{"formula": "ScYAl2O6", "sg": "P-3m1", "case": "+0.8% biaxial strain in the (11-20) plane", "xc": "PBEsol", "average volume per atom [Å^3/atom]": 11}
{"formula": "CdZn3S4", "sg": "P3m1", "case": "+3% biaxial strain in the (0001) plane, other dimensions held", "xc": "PBEsol", "avg. NN distance r_NN [Å]": 2.372, "shortest center-to-vertex distance in the S coordination polyhedron [Å]": 2.338, "maximum distance from S to its first-shell neighbors [Å]": 2.548}
{"formula": "InTe (indium(II) telluride)", "sg": "C2/m", "case": "at a pressure of 1.5 GPa", "xc": "LAK", "electronic DOS in a window of about ±0.2 eV centered on the Fermi energy [states/eV per atom]": 0.216, "mean Fermi speed [10⁵ m/s]": 6.012}
{"formula": "TiTaCo₆", "sg": "P4/mmm", "xc": "EAM (force field)", "average volume per atom [Å^3/atom]": 12}
{"formula": "Fe₃AlH", "sg": "Pm-3m", "case": "-1.6% uniaxial deformation along [110]", "xc": "MACE-MPA-0 (machine-learned potential)", "average volume per atom [Å^3/atom]": 10}
{"formula": "Ta₂O₅ (ditantalum pentoxide)", "sg": "Cm", "case": "+3% uniaxial deformation along [001]", "xc": "PBE", "maximum distance from Ta to its first-shell neighbors [Å]": 2.294, "average Poisson strain [%]": -0.686}
{"formula": "NbWMo₅", "sg": "Fmm2", "case": "-0.8% uniaxial deformation along [001]", "xc": "PBEsol", "calculated electronic band gap [eV]": 0.0}
{"formula": "LaTiNO₂", "sg": "Pmma", "xc": "r2SCAN", "E_f [eV atom⁻¹]": -3.0}